Simulation summary

Al$_{3}$HfPdRh$_{2}$Zr$_{2}$ (space group Amm2) / DFT-r2SCAN / volume per atom: 17.2 Å^3/atom
RbLiSeO$_{3}$·2H$_{2}$O (space group P1) / DFT-r2SCAN / volume per atom: 12.6 Å^3/atom